crystal  system  functional  remark  avg. Nb polar shift ∥ a [Å]  mean Nb polar displacement along the b axis [Å]  avg. Nb polar shift ∥ c [Å]
perovskite KNbO3  (110) film at +2% biaxial strain, space group Cm, pseudocubic axes a ≤ b  DFT-LDA  not checked against measurements; functionals give different space groups; one mode may be slightly unstable  0.071  0.075  0.142